Computed values

Within HSE06 ΔSCF on r2SCAN geometries, an In atom (with a share of the trapped electrons; neighbours O at 2.15, 2.17, 2.21 and 2.27 Å; nearest metal In at 3.02 Å; 1.74 Å from the defect) at an O vacancy holding one H (charge -1; as H on metal; the missing O was bonded to 4 In; nearest metals In at 1.7 Å, In at 2.3 Å, In at 2.4 Å, In at 2.7 Å and In at 3.2 Å) in amorphous InGaO_x (In/Ga = 3/1) (remark: not checked against measurements; a learned potential made the glass; it may ionize in a larger cell; metals trap two of the electrons, and in HSE06 such forms are almost never as stable as charge +1; without the cell's charged background, about 0.2 eV higher per unit of positive charge) is found to have an In 3d XPS binding energy shift vs. the mean over In atoms in the defect-free film of -0.72 eV.

Within LAK ΔSCF on r2SCAN geometries, an In atom (neighbours O at 2.11, 2.13, 2.17 and 2.23 Å; H at 1.79 Å; nearest metal Zn at 3.02 Å; 1.79 Å from the defect) at an O vacancy with one H 2.3 Å away (charge -1; as H on metal; the missing O was bonded to 3 In and 1 Ga; the metals nearest to the vacant site are In at 1.9 Å, In at 1.9 Å, Ga at 2.1 Å, In at 2.6 Å and Ga at 3.6 Å) in amorphous InGaZnO4 (remark: not checked against measurements; a learned potential made the glass; it may ionize in a larger cell; metals trap two of the electrons, and in HSE06 such forms are almost never as stable as charge +1; without the cell's charged background, about 0.2 eV higher per unit of positive charge) is found to have an In 3d XPS binding energy shift vs. the mean over In atoms in the defect-free film of 0.23 eV.

An In atom (neighbours O at 2.06, 2.07, 2.29 and 2.39 Å; H at 1.72 Å; nearest metal In at 3.17 Å; 1.72 Å from the defect) at an O vacancy holding two H (charge 0; as two H on metals; the missing O was bonded to 2 In and 1 Ga; nearest metals Ga at 1.9 Å, In at 2.0 Å, In at 2.1 Å, In at 3.4 Å and In at 3.8 Å) in amorphous InGaO_x (In/Ga = 2/1) was studied in r2SCAN ΔSCF (remark: not checked against measurements; a learned potential made the glass; the structure isn't a minimum in HSE06; includes a lasting rearrangement of the glass), where its In 3d XPS binding energy shift vs. the mean over In atoms in the defect-free film equals -0.20 eV.

Within HSE06 ΔSCF on r2SCAN geometries, an In atom (with a share of the trapped electrons; neighbours O at 2.17, 2.21, 2.23 and 2.28 Å; nearest metal In at 2.85 Å; 1.71 Å from the defect) at an O vacancy (charge 0; the missing O was bonded to 3 In and 1 Ga; nearest metals In at 1.7 Å, In at 2.3 Å, Ga at 2.5 Å, Ga at 2.8 Å and In at 2.8 Å) in amorphous In-Ga-Zn-O (In:Ga:Zn = 2:3:1) (remark: not checked against measurements; a learned potential made the glass) is found to have an In 3d XPS binding energy shift vs. the mean over In atoms in the defect-free film of -0.52 eV.

An In atom (neighbours O at 2.11, 2.13, 2.21, 2.25, 2.28 and 2.28 Å; nearest metal In at 3.26 Å; 2.57 Å from the defect) at interstitial H (charge +1; as a hydroxyl; nearest metals Zn at 2.5 Å, In at 2.6 Å, In at 2.6 Å, Zn at 2.7 Å and In at 2.8 Å) in amorphous InZnO_x (In/Zn = 2/1) was studied in LAK ΔSCF on r2SCAN geometries (remark: not checked against measurements; a learned potential made the glass; without the cell's charged background, about 0.2 eV higher per unit of positive charge), where its In 3d XPS binding energy shift vs. the mean over In atoms in the defect-free film equals -0.03 eV.

Within LAK ΔSCF on r2SCAN geometries, an In atom (with a share of the trapped electrons; neighbours O at 2.17, 2.18, 2.28, 2.31 and 2.44 Å; nearest metal In at 2.78 Å; 4.45 Å from the defect) at interstitial H (charge -1; as a hydroxyl; nearest metals In at 2.5 Å, In at 2.5 Å, In at 2.7 Å, Zn at 2.8 Å and In at 2.9 Å) in amorphous InZnO_x (In/Zn = 1/1) (remark: not checked against measurements; a learned potential made the glass; it may ionize in a larger cell; metals trap two of the electrons, and in HSE06 such forms are almost never as stable as charge +1; without the cell's charged background, about 0.2 eV higher per unit of positive charge) is found to have an In 3d XPS binding energy shift vs. the mean over In atoms in the defect-free film of -0.37 eV.